According to ωB97M-V//r2SCAN+rVV10 with a CCSD(T) cluster correction, the reaction Si-H* + GaMe3 → Si-GaMe2* + CH4 (ligand exchange on a hydrogen-ended surface) on Si(100)-(2×1), with one H on each dimer atom (1.18 nm² cell) (remark: not checked against measurements) has a reactant adsorption energy (negative if bound) of -0.49 eV, an E_rxn (separated products vs. separated reactants) of -0.92 eV, a reaction energy from separated reactants to adsorbed products, before desorption of -1.11 eV and a product desorption energy of 0.19 eV. At the HSE06-D3(BJ)//r2SCAN+rVV10 with a ωB97M-V cluster correction level, the etch step (*O)2SiF2 + CH3F(g) → (*O)SiF3 + *OCH3 (CH3F breaking the Si-O back bond; once the site has reacted with 1 HF) on α-cristobalite SiO2(101) with 4.9 single silanols per nm² (1.63 nm² cell) (remark: not checked against measurements) shows an E_ads of the reactant (negative if bound) of -0.42 eV and an energy change on forming the product from the separated reactants of -0.24 eV.